First-principles data

Q: What does r²SCAN+U give for Fe2GaO4 [C2/c]?
A: The slope of E_g versus pressure is -7.6 meV/GPa, the calculated ∂E_g/∂(ln V) is 1.49 eV, the calculated direct-gap volume deformation potential a_V is 1.28 eV, the logarithmic volume derivative of the magnetic moment is 0.05 and the bulk modulus is 197 GPa.

Q: What does r2SCAN give for FeGeSe [P21/c]?
A: The slope of E_g versus pressure is 5.8 meV/GPa, the calculated ∂E_g/∂(ln V) is -0.74 eV, the calculated direct-gap volume deformation potential a_V is -0.93 eV and the bulk modulus is 128 GPa.

Q: What does r2SCAN give for Sr2BiRuO6 [P21/c]?
A: The slope of E_g versus pressure is -29.7 meV/GPa, the calculated ∂E_g/∂(ln V) is 4.10 eV, the calculated direct-gap volume deformation potential a_V is 3.97 eV, the logarithmic volume derivative of the magnetic moment is 0.20 and the bulk modulus is 138 GPa.

Task: estimate the r²SCAN+rVV10 result for C16H10Br2F4N6O2 [P-1].
Answer: slope of E_g versus pressure -71.2 meV/GPa, calculated ∂E_g/∂(ln V) 0.93 eV, calculated direct-gap volume deformation potential a_V 0.76 eV and bulk modulus 13.0 GPa

Q: What does r2SCAN give for K2SrNb6Cl18 [R-3]?
A: The slope of E_g versus pressure is -4.5 meV/GPa, the calculated ∂E_g/∂(ln V) is 0.11 eV, the calculated direct-gap volume deformation potential a_V is -0.07 eV and the bulk modulus is 23.7 GPa.

Q: What does r2SCAN give for TiNb2O7 [Cm]?
A: The slope of E_g versus pressure is -7.6 meV/GPa, the calculated ∂E_g/∂(ln V) is 1.22 eV, the calculated direct-gap volume deformation potential a_V is 1.18 eV and the bulk modulus is 161 GPa.

Task: estimate the r2SCAN result for strontium titanium trioxide [P4mm].
Answer: slope of E_g versus pressure 6.8 meV/GPa, calculated ∂E_g/∂(ln V) -1.10 eV, calculated direct-gap volume deformation potential a_V 3.26 eV and bulk modulus 162 GPa
Experiment gives SrTiO3 (Pm-3m) a bulk modulus of 179 GPa.

Q: What does r²SCAN+U give for La2MgMoO6 [P-1]?
A: The slope of E_g versus pressure is -2.1 meV/GPa, the calculated ∂E_g/∂(ln V) is 0.32 eV, the calculated direct-gap volume deformation potential a_V is 0.18 eV, the logarithmic volume derivative of the magnetic moment is 0.23 and the bulk modulus is 149 GPa.